r²SCAN+rVV10 gives C20H40CoN4O12 (P-1) a G-modulus of 5.8 GPa, a Young's modulus of 15.2 GPa, a negative ratio of transverse to axial strain of 0.31, a ρ of 1.47 g/cm^3, a bulk modulus B of 12.1 GPa and an elastic anisotropy index Aᵁ of 3.9.
r2SCAN predicts that Sn2Ti4CO (P-3m1) has a volume-normalised absorption cross-section of a small spherical particle in water over 400–700 nm of 16 μm²/μm³ and a volume-normalised absorption cross-section of a small spherical particle in water over 700–1350 nm of 5.7 μm²/μm³.
r2SCAN gives Au6Ge2Sb (C2/m) an elastic stiffness constant C46 of 8.5 GPa.
r2SCAN gives In2Ir3Mg (P4/mmm) an incompressibility of 187 GPa.
r²SCAN+rVV10 gives KS2F9 (P-1) a nearest-neighbour S–F distance of 1.57 Å and a nearest-neighbour K–F distance of 2.62 Å.
r²SCAN+rVV10 predicts that C6H6IN (P3_2) has an average net Bader charge per C atom of 0.01 e, an average net Bader charge per H atom of 0.18 e, an average net Bader charge per N atom of -1.25 e and an average net Bader charge per I atom of 0.08 e.
r2SCAN gives AuTi2ZrC (P4/mmm) an incompressibility of 173 GPa.
HSE06 predicts that PdSrF4 (I4/mcm) has a calculated minimum direct energy gap of 3.61 eV and a calculated band gap including spin-orbit coupling of 3.58 eV.